Computed values

transition-state theory on rev-vdW-DF2//r²SCAN+rVV10 run on clean (100) surface of TiN, reaction Ru(EtCp)(NC4H4) → C11H12NRu* + H* (by C-H scission, on the surface's metal atoms; Ru(EtCp)(NC4H4) = (ethylcyclopentadienyl)(pyrrolyl)ruthenium) at a full inhibitor layer of bis(dimethylamino)dimethylsilane (bound by SiMe2(NMe2)2 → SiC4H12N* + C2H6N*; 1.1 per nm²), less one molecule per cell,, 1.78 nm² supercell, gas pressure 10 Pa (remark: not checked against measurements; its electronic state is in doubt; with estimated vibrations) finished: log10 of the site-normalized net reaction rate in s⁻¹ at 150 °C, with competing channels neglected = -8.6, log10 of the site-normalized net reaction rate in s⁻¹ at 250 °C, with competing channels neglected = -4.5, log10 of the site-normalized net reaction rate in s⁻¹ at 350 °C, with competing channels neglected = -1.7
rev-vdW-DF2//r²SCAN+rVV10 run on bare Ru(0001), reaction C4H11OSi* → CH2* + C3H9OSi* at a full inhibitor layer of methoxytrimethylsilane (bound by SiMe3(OMe) → SiC4H11O* + ½ H2; 2.5 per nm²), 1.57 nm² cell (remark: r2SCAN+rVV10 missed its lab check on layers' densities and losses; some of the layer's molecules broke further as it was packed; the products may lie far above their lowest places) finished: ΔE_rxn (adsorbed products) = -0.47 eV
r²SCAN+rVV10 run on clean Cu(111), reaction Si(OH)(OtBu)3 → C12H27O4Si* + H* (by C-H scission; Si(OH)(OtBu)3 = tris(tert-butoxy)(hydroxy)silane), 1.48 nm² periodic slab model (remark: this method missed its lab check on barriers) finished: Ea from the adsorbed state = 1.44 eV, saddle-point energy relative to the isolated reactants = 0.14 eV
HSE06-D3(BJ)//r²SCAN+rVV10 run on chlorinated (1̄11) face of monoclinic-phase HfO₂ with 2.3 singly coordinated and 6.9 bridging Cl ligands per nm², (cyclopentadienyl)tris(dimethylamido)hafnium adsorbed, 1.31 nm² periodic slab model (remark: not checked against measurements; includes the strain of a crowded layer) finished: non-dissociative adsorption energy (negative if bound) = -0.93 eV
optB88-vdW//r²SCAN+rVV10 run on clean Mo(110), MoO2Br2 adsorbed on a full inhibitor layer of butanethiol (bound by BuSH → C4H9S* + ½ H2; 5.9 per nm²), 1.54 nm² periodic slab model (remark: not checked against measurements; it binds more strongly between the inhibitors; the adsorbed precursor is ionized, so this holds only at about one per cell) finished: non-dissociative adsorption energy (negative if bound) = -0.82 eV
transition-state theory on rev-vdW-DF2//r²SCAN+rVV10 run on dried amorphous SiO2, with strained, exposed Si and 1.4 free OH per nm², reaction Ru(EtCp)2 → RuC14H17* + H* (Ru(EtCp)2 = bis(ethylcyclopentadienyl)ruthenium) at a full inhibitor layer of aniline (bound by aniline → C6H6N* + H*; 1.4 per nm²), 1.45 nm² cell, gas at 10 Pa (remark: not checked against measurements; one patch of a glass that a learned potential made; the product can fall back, so it assumes a further step that takes 1 s; the slab has a lower form; with estimated vibrations) finished: log10 of the site-normalized net reaction rate in s⁻¹ at 150 °C, with competing channels neglected = -22.6, log10 of the site-normalized net reaction rate in s⁻¹ at 250 °C, with competing channels neglected = -21.4, log10 of the site-normalized net reaction rate in s⁻¹ at 350 °C, with competing channels neglected = -20.6
transition-state theory on rev-vdW-DF2//r²SCAN+rVV10 run on bare W(110), H2 adsorbed on a full inhibitor layer of 1,3-dimethylimidazol-2-ylidene (bound by IMe → C5H7N2* + ½ H2; 3.4 per nm²), 1.48 nm² cell (remark: r2SCAN+rVV10 missed its lab check on layers' densities and losses) finished: common logarithm of k_des in s⁻¹ for the molecularly adsorbed species leaving intact at 150 °C = 12.6, common logarithm of k_des in s⁻¹ for the molecularly adsorbed species leaving intact at 250 °C = 12.6, common logarithm of k_des in s⁻¹ for the molecularly adsorbed species leaving intact at 350 °C = 12.5, common logarithm of k_des in s⁻¹ for the molecularly adsorbed species leaving intact at 450 °C = 12.4
transition-state theory on HSE06-D3(BJ)//r²SCAN+rVV10 run on (NH₂ + H)/Si(100)-(2×1) (1 NH₂ and 1 H per dimer, all NH₂ on the same side of the row), reaction [C4H9S]* + Ru(tmm)(CO)3 → [C4H9S]Ru(tmm)(CO)2* + CO (Ru(tmm)(CO)3 = tricarbonyl(trimethylenemethane)ruthenium) at a full inhibitor layer of butanethiol (bound by BuSH + NH2* → C4H9S* + NH3; 3.4 per nm²), less one molecule per cell,, 1.18 nm² supercell, gas pressure 10 Pa (remark: not checked against measurements; an unconfirmed saddle; the separated products may be too high; with estimated vibrations) finished: log10 of the site-normalized net reaction rate in s⁻¹ at 150 °C, with competing channels neglected = -16.3, log10 of the site-normalized net reaction rate in s⁻¹ at 250 °C, with competing channels neglected = -13.2, log10 of the site-normalized net reaction rate in s⁻¹ at 350 °C, with competing channels neglected = -11.1